DFT results

Task: estimate the r²SCAN+rVV10 result for CaAuSb (space group No. 194).
Answer: net spin moment 0.00 μB per atom

Task: estimate the LDA result for La2IrI (space group R-3m).
Answer: net spin moment 0.00 μB per atom

Q: What does r²SCAN give for Cs2ZrAs2O6 (space group P-3m1)?
A: The net spin moment is 0.00 μB per atom.

Task: estimate the r²SCAN result for MgMn3N (space group Pm-3m) (remark: the magnetic order is undecided).
Answer: net spin moment 0.00 μB per atom

Task: estimate the HSE06 result for InN.
Answer: net spin moment 0.00 μB per atom

Q: What does HSE06+D3 give for SbAs (space group No. 186)?
A: The net spin moment is 0.00 μB per atom.

Task: estimate the r²SCAN result for Cu$_9$P (space group No. 65).
Answer: net spin moment 0.00 μB per atom

Task: estimate the r²SCAN result for Ti2AuC (space group P63/mmc).
Answer: net spin moment 0.00 μB per atom

Q: What does r²SCAN+rVV10 give for Sr(NO$_3$)$_2$ (space group No. 205)?
A: The net spin moment is 0.00 μB per atom.

Task: estimate the r²SCAN+rVV10 result for RbZnSb (space group No. 194).
Answer: net spin moment 0.00 μB per atom

Q: What does r²SCAN+rVV10 give for BeV$_2$O$_6$ (space group No. 5)?
A: The net spin moment is 0.00 μB per atom.

Task: estimate the GGA-PBEsol result for GeAsH (space group No. 156).
Answer: net spin moment 0.00 μB per atom

Q: What does r²SCAN give for VSiB (space group No. 141)?
A: The net spin moment is 0.00 μB per atom.

Task: estimate the r²SCAN result for TlNbO3 (space group Fd-3m).
Answer: net spin moment 0.00 μB per atom

Task: estimate the r²SCAN result for Tl2SrCl4 (space group I4/mmm).
Answer: net spin moment 0.00 μB per atom

Q: What does r²SCAN give for RbDyO$_2$ (space group No. 166) (remark: 4f moments left out)?
A: The net spin moment is 0.00 μB per atom.

Q: What does r²SCAN give for YRu$_2$B$_2$ (space group No. 139)?
A: The net spin moment is 0.00 μB per atom.

Q: What does optB86b-vdW give for GaGeSe (space group No. 164)?
A: The net spin moment is 0.00 μB per atom.

Task: estimate the HSE06 result for ordered Sr$_{0.5}$Ca$_{0.5}$O$_2$ (space group No. 141).
Answer: net spin moment 0.00 μB per atom

Q: What does HSE06 give for CaZn4Se4S (space group Imm2)?
A: The net spin moment is 0.00 μB per atom.

Task: estimate the rev-vdW-DF2 result for Zr$_2$S$_3$Cl (space group No. 156).
Answer: net spin moment 0.00 μB per atom

Q: What does r²SCAN give for beta1-NiZn (space group P4/mmm)?
A: The net spin moment is 0.00 μB per atom.

Q: What does r²SCAN give for Cs$_3$ReN$_3$ (space group No. 12)?
A: The net spin moment is 0.00 μB per atom.

Q: What does r²SCAN+rVV10 give for KYI$_3$ (space group No. 173)?
A: The net spin moment is 0.00 μB per atom.

Task: estimate the r²SCAN result for Ag6SbAsS6 (space group R3).
Answer: net spin moment 0.00 μB per atom

Task: estimate the r²SCAN result for La2MgTl (space group Fm-3m).
Answer: net spin moment 0.00 μB per atom

Task: estimate the r²SCAN result for HfBeC (space group No. 187).
Answer: net spin moment 0.00 μB per atom

Q: What does r²SCAN+rVV10 give for PbSnCl$_4$ (space group No. 10)?
A: The net spin moment is 0.00 μB per atom.

Task: estimate the r²SCAN result for Ca$_4$In$_3$Si (space group No. 229).
Answer: net spin moment 0.00 μB per atom

Q: What does HSE06 give for ordered LiGa$_{0.5}$Al$_{0.5}$O$_2$ (space group No. 10)?
A: The net spin moment is 0.00 μB per atom.

Task: estimate the r²SCAN result for Ag$_2$IrNbS$_4$ (space group No. 160).
Answer: net spin moment 0.00 μB per atom

Task: estimate the r²SCAN result for Ta$_3$C$_2$S$_2$ (space group No. 164).
Answer: net spin moment 0.00 μB per atom